{"compound": "HgFe", "space_group": "P4/mmm", "method": "GAM", "remark": "not the ground state; doubtful", "volume per atom [Å^3/atom]": 18.1}
{"compound": "AlNb2Mo", "space_group": "Immm", "method": "HSE06", "remark": "doubtful: it includes the strain energy of another functional's geometry", "formation energy [eV/atom]": -0.20}
{"compound": "Ba2TlSbO6", "space_group": "R-3", "method": "PET-OMAD-S (machine-learned potential)", "frequency of the lowest Γ-point optical mode (negative values denote imaginary frequencies) [cm⁻¹]": 37.55}
{"compound": "Mn3B", "space_group": "Pnma", "method": "r²SCAN", "total magnetic moment per atom [μB/atom]": 2.45}